Compound, Case, Functional, Remark, Core-electron binding energy shift ΔCEBE of Zn 2p from the Zn mean in the defect-free film [eV]
amorphous oxide with a metal composition of In:Ga:Zn = 3:1:1, "Zn atom (neighbours O at 1.92, 1.98 and 1.99 Å; H at 1.63 Å; nearest metal In at 3.15 Å; 1.63 Å from the defect) at interstitial H (charge -1; as H on metal; nearest metals Zn at 1.6 Å, In at 1.9 Å, In at 2.3 Å, Zn at 3.0 Å and Zn at 3.5 Å)", LAK ΔSCF on r2SCAN geometries, "not checked against measurements; a learned potential made the glass; usually not the lowest form at this charge; without the cell's charged background, about 0.2 eV higher per unit of positive charge", 0.05
"gallium zinc oxide (amorphous, 1 Ga per 5 Zn)", "Zn atom (with a share of the trapped electrons; neighbours O at 1.94, 2.10 and 2.14 Å; nearest metal Zn at 2.42 Å; 1.59 Å from the defect) at an O vacancy (charge 0; the missing O was bonded to 1 Ga and 2 Zn; nearest metals Zn at 1.6 Å, Zn at 1.6 Å, Ga at 2.4 Å, Zn at 2.7 Å and Zn at 2.8 Å)", r2SCAN ΔSCF, not checked against measurements; a learned potential made the glass, -0.28